Calculated properties

r2SCAN meta-GGA gives substitutional Ni on the Pt site in LaPtCu₄ [P6̄m2, #187] (1 in 6) a density of states within about 0.4 eV of the Fermi energy of 0.459 states/eV per atom.
r²SCAN+rVV10 gives Zr2Ge [P31m] a density of states within about 0.4 eV of the Fermi energy of 0.668 states/eV per atom.
HSEsol predicts that Ru₅CuAl₆ [C2/m, #12] has a density of states within about 0.4 eV of the Fermi energy of 0.275 states/eV per atom.
DFT-LDA predicts that substitutional Cu on the Au site in Sr₂Au [I4/mcm, #140] (1 in 8) has a density of states within about 0.4 eV of the Fermi energy of 0.777 states/eV per atom.
HSE06 hybrid DFT predicts that substitutional Lu on the Sc site in Sc₂NiAl₈ [P4/mmm, #123] (1 in 8) has a density of states within about 0.4 eV of the Fermi energy of 0.266 states/eV per atom.
optB88-vdW gives In substituting for Mo (site 2 of 2) in TaMo3Se6Te2 [P-6m2] (16.7% In) a density of states within about 0.4 eV of the Fermi energy of 0.353 states/eV per atom.
WC predicts that substitutional Sr on the La site in perovskite LaNiO₃ [R3̄c, #167] (1 in 8) has a density of states within about 0.4 eV of the Fermi energy of 0.561 states/eV per atom, a total spin moment ms of the cell of 0.000 μ_B and a largest atomic spin magnetic moment of 0.000 μ_B.
MS-PBEl gives Be at a substitutional site in Pt (platinum) [I4/mmm, #139] (1 in 36) a density of states within about 0.4 eV of the Fermi energy of 1.357 states/eV per atom.